Simulation summary

monoclinic As₂Te₂O₉ (Cc, No. 9) was studied in r2SCAN, where its maximum Pockels coefficient r_max equals 5.33 pm/V, its largest product of the cubed refractive index and the Pockels coefficient equals 39.4 pm/V and its maximum electro-optic figure of merit n³r/ε (ε along the field) equals 2.51 pm/V.

Within r2SCAN+rVV10, TiSe5 (Cmcm) (at 600 K) (remark: metallic, and in good metals electrons carry most of the heat; the lattice part leaves out scattering by electrons, so may be too high) is found to have a lattice thermal conductivity (κl) along [100] of 3.5 W/mK, a κL along b of 0.43 W/mK and a lattice thermal conductivity along the c axis of 1.5 W/mK.

trigonal BaGaSnH (P3m1, No. 156) was studied in r2SCAN (remark: without LO-TO splitting), where its highest optical phonon frequency at Γ equals 1228 cm^-1.

Sr3FeN3 (P63/m) (at 600 K) was studied in r2SCAN, where its ω at 50% κph accumulation (100 nm grains) equals 62 cm^-1 and its ω at 90% κph accumulation (100 nm grains) equals 133 cm^-1.